crystal; symmetry; case; functional; remark; emission width at 0 K (hole capture at charge -1) [eV]
monoclinic HfO2; P21/c, no. 14; carbon interstitial, net spin 0 μB at charge 0 and 1 μB at charge -1, in a metastable form at charge 0; HISS; "a lower electronic state was found; one charge is never the lowest (negative U); the host also self-traps holes; such values missed their lab check"; 0.62